(21-31) twin boundary in hcp Zr by PBEsol (remark: the same calculation in r2SCAN missed its lab check; may depend on the cell's size; the boundary is a wide layer) => σGB (grain boundary energy) 0.588 J/m2
the Σ7 (0001) twist grain boundary in hcp Ti by PBEsol (remark: the same calculation in r2SCAN missed its lab check) => σGB (grain boundary energy) 0.359 J/m2
asymmetric 69° grain boundary (-3 -7 5)/(3 -1 11) in L10 TiAl by r2SCAN (remark: not checked against measurements; sensitive to the k-points) => grain boundary formation energy 1.25 J/m2